Simulation summary

Compound, Space group, System, Method, Remark, Enthalpy of formation [eV atom⁻¹]
2H-AgCoO2, P63/mmc, -, GGA-PBEsol, -, -0.85
MoSiC2, "P63mc, hexagonal", -, PW91, -, 0.23
ZnCdSeTe, P3m1, 2 + 2 superlattice, PET-OMat-S (machine-learned potential), -, -0.53
ordered LuAuSn0.5Ge0.5, "P3m1, trigonal", "m/n superlattice, m = 2, n = 2", PET-OMAD-S (machine-learned potential), -, -0.77
ordered In0.5Ga0.5P0.5As0.5, "Pmm2, orthorhombic", -, SCAN, doubtful: it includes the strain energy of another functional's geometry, -0.35
TiAl3-type TaGa3, -, -, GGA-PBEsol, doubtful: it includes the strain energy of another functional's geometry, -0.23
Li2SrTaNbO7, "P4/mmm, tetragonal", "m/n superlattice, m = 2, n = 2", SevenNet-l3i5 (machine-learned potential), -, -2.71
tungsten disulfide, -, nanosheet, SCAN, doubtful: it includes the strain energy of another functional's geometry, -0.84